Calculated properties

1. Pt2YCa (Fm-3m): optB88-vdW calculated energy band gap 0.00 eV
2. La2PtZn3Ga4 (P-4m2), neutral Ga interstitial, 30-atom cell: r2SCAN+D3(BJ)-ATM average DOS within approximately ±0.4 eV of the Fermi level 0.325 states/eV per atom
3. Cs3SO4F (P-43m), neutral O vacancy, 36 atoms per supercell: WC calculated largest energy gap near the Fermi level 3.601 eV, calculated occupied-unoccupied gap 3.601 eV
4. HgZnC4N4S4 (P1), Te substituting for S, 1 in 8: r2SCAN (remark: doubtful) cell length a 4.781 Å, c 8.219 Å
5. CrNb2Ta2N5 (I4mm), (110)-oriented surface, slab thickness = 6.5 Å: r2SCAN (remark: not the ground state; doubtful: the cell's symmetry or starting geometry may have kept it from a lower structure) E_vac − EF 2.73 eV
6. ordered Mg0.5Cd0.125Zn0.375O (P1), neutral Zn vacancy (site 2 of 3), 32 atoms per supercell: r2SCAN average outward displacement of the defect's nearest neighbors 0.270 Å, maximum host-atom displacement 0.288 Å
7. ordered TiW0.5Mo0.5Te4 (P-6m2), neutral Ti vacancy, 48-site supercell, all Δμ = 0 relative to the elemental phases: HSE06 (remark: doubtful: it includes the strain energy of another functional's geometry) defect formation energy 3.18 eV
8. UNi2In (Fm-3m): PBEsol+SOC average DOS within approximately ±0.2 eV of the Fermi level 1.442 states/eV per atom
9. Nb5V (C2/m), (110) surface, 12.2 Å film: HISS+SOC E_vac − EF 3.55 eV
10. GaIrSc (Pnma), (100)-oriented surface, slab thickness = 9.5 Å: PBEsol surface energy 1.62 J m⁻²
11. ordered InTe0.25Se0.5S0.25 (Pm): PBEsol+D3(BJ) effective mass of electrons 0.09 m₀
12. normal spinel Al2MgO4, Al-site Hg, on 1 of 16 sublattice sites: PET-OMat-S+D3(BJ) (machine-learned potential) substitution energy 9.13 eV
13. SnGe5Si8 (Cm), neutral antisite Sn on the Ge sublattice (next to 1 Ge, 1 Si and 2 Sn), 28 atoms per supercell: WC calculated occupied-unoccupied gap 0.000 eV
14. Ga6As5N (P31m): PBEsol enthalpy of formation -0.28 eV atom⁻¹
15. RuCaBa2O6 (Fm-3m), (110)-oriented surface, slab thickness = 11.7 Å: HSE06 (remark: not the ground state; doubtful: it includes the strain energy of another functional's geometry) surface energy 0.66 J m⁻²
16. TiV2Ir (F-43m), Cr substituting for V (next to 4 Ti and 4 V), 1 in 16: r2SCAN substitution energy 0.28 eV